crystal	space group	system	functional	remark	result	experimental value
cubic Cd3MgO4	P-43m	-1.5% [110] uniaxial strain	DFT (r2SCAN)	-	energy relative to the unstrained cell 0.696 meV/atom; uniaxial stress, positive in tension -0.998 GPa	-
BaPdP2	Cmcm	-	hybrid DFT (HSE06)	-	volume 20.9 Å³ per atom	-
monoclinic Hf4S5Te3	Pm	-0.8% [100] uniaxial strain	r2SCAN+D3(BJ)	-	lattice constant a 6.423 Å; lattice constant b 3.764 Å; lattice constant c 12.82 Å; density 6.743 g/cm³; mean distance to the nearest neighbour 2.614 Å; shortest distance from Te to its first shell of neighbours 2.865 Å	-
Ba3S2Se	P-3m1	-	DFT (r2SCAN)	-	volume 34.3 Å³ per atom	-
tetragonal Ga2AgAsSe2	I-4m2	-	DFT (PBEsol)	-	shear modulus (Hill average) 24.43 GPa; Young's modulus (Hill average) 64.84 GPa; elastic constant C11 101.5 GPa; elastic constant C12 30.73 GPa; elastic constant C13 51.84 GPa; elastic constant C33 91.82 GPa	-
Sr4GeSe5	I4	-	DFT (PBEsol)	-	elastic Debye temperature 255.1 K	-
Mg7Zn	P-6m2	-	hybrid DFT (HSE06)	doubtful	density of states within about 0.2 eV of the Fermi level 0.318 states/eV per atom	-
tetragonal InCaSr2N3	P4/mmm	-	SevenNet-l3i5 (machine-learned potential)	-	lowest optical phonon at the zone centre (negative if imaginary) 43.71 cm⁻¹	-
rhombohedral Al4In4NAs7	R3m	-	DFT (PBEsol)	-	volume 23.7 Å³ per atom	-
Ca2InGaN2	P4mm	at 3 GPa	r2SCAN+SOC	-	density of states within about 0.2 eV of the Fermi level 0.129 states/eV per atom	-
orthorhombic NiFeMn2	Pmm2	at 6 GPa	DFT (r2SCAN)	-	volume 10.0 Å³ per atom	-
cubic AgMoFr2Cl6	Fm-3m	-	DFT (PBEsol)	-	formation energy -1.28 eV per atom	-
hexagonal RbBrF2	P63/mmc	-2% (0001) biaxial strain	SevenNet-0 (machine-learned potential)	-	lowest optical phonon at the zone centre (negative if imaginary) 21.91 cm⁻¹	-
CaMg2Pd2	I4/mmm	-	hybrid DFT (HSE06)	-	theoretical band gap 0.00 eV	-
YHfSbO6	P312	-	SevenNet-0+D3(BJ) (machine-learned potential)	-	lowest optical phonon at the zone centre (negative if imaginary) 91.50 cm⁻¹	-
CuAgIn2S2Se2	P1	-	hybrid DFT (HSE06)	-	theoretical band gap 1.08 eV	-
tetragonal PtLaMgGe2	I-4m2	-	OFR2	-	volume 19.6 Å³ per atom	-
Cu3N	Pm-3m	+2.25% biaxial strain in the (001) plane, other dimensions held	DFT (PBEsol)	-	energy relative to the unstrained cell 13.24 meV/atom; mean in-plane stress, positive in tension 6.652 GPa	-
FeF4	Cmmm	+1.5% uniaxial strain along [100], other dimensions held	MS0	not the ground state	largest spin moment on one atom 3.293 μB	-
Pb4SiGe3	P3m1	-2.25% biaxial strain in the (10-10) plane	AM05	-	theoretical band gap 0.00 eV	-
rhombohedral Ga3InP3As	R3m	lattice parameters set to InGa3P3Sb values	PET-OMAD-S (machine-learned potential)	-	lowest optical phonon at the zone centre (negative if imaginary) 47.21 cm⁻¹	-
NbTaWMo	Cmm2	-	hybrid DFT (HSE06)	-	theoretical band gap 0.00 eV	-
LaNiGa	C2/m	-	DFT (r2SCAN)	-	mean distance from the Ni site to its 10 nearest neighbours 2.924 Å	-
tetragonal PtMnZr	P4/nmm	-	hybrid DFT (HSE06)	not the ground state	elastic constant C13 97.73 GPa; elastic constant C33 153.2 GPa; elastic constant C44 67.56 GPa; largest spin moment on one atom 4.480 μB; Poisson's ratio (Hill average) 0.312; longitudinal speed of sound in a polycrystal 4.405 km/s	-
tetragonal RhV2Si2	P4/mbm	-	hybrid DFT (HSE06)	-	theoretical band gap 0.00 eV	-
tetragonal Co4WMoHf6	I4/mmm	-	PET-OMat-S (machine-learned potential)	-	volume 16.6 Å³ per atom	-
orthorhombic Li2CsSb	Amm2	-	DFT (LDA)	-	theoretical smallest direct gap 0.705 eV	-
tetragonal Ir2RhTa	P4/mmm	-	DFT (PBEsol)	-	elastic Debye temperature 446.1 K	-
tetragonal SnZr2Mg	I4/mmm	-	DFT (PBEsol)	-	elastic constant C13 71.65 GPa; elastic constant C33 137.4 GPa; elastic constant C44 81.88 GPa; Drude plasma energy (mean over directions) 3.939 eV; Drude plasma energy (in the basal plane) 4.555 eV; Drude plasma energy (along c) 2.248 eV	-
trigonal Zn2BeMgTe4	P3m1	-	MS1	-	volume 28.4 Å³ per atom	-
wurtzite InP	-	+1.5% [1-100] uniaxial strain	PET-MAD-S 1.6 (machine-learned potential)	-	lowest optical phonon at the zone centre (negative if imaginary) 54.24 cm⁻¹; mean lattice thermal conductivity at 300 K 65.06 W/(m K); lattice thermal conductivity across the c axis at 300 K 65.43 W/(m K); lattice thermal conductivity along the c axis at 300 K 64.31 W/(m K); mean lattice thermal conductivity at 300 K with a single isotope of each element 65.52 W/(m K)	InP (F-43m): thermal conductivity 0.68 W/(cm K), or 68 W/(m K) (300 K, n-type); unstrained InP (cubic, F-43m): thermal conductivity 68 W/(m K) (300 K); unstrained InP (zincblende, F-43m): thermal conductivity 70 W/(m K) (300 K)
rhombohedral Bi2Sr3O4Te2	R-3m	-	r2SCAN+D3(BJ)	-	electron effective mass 0.48 electron masses	-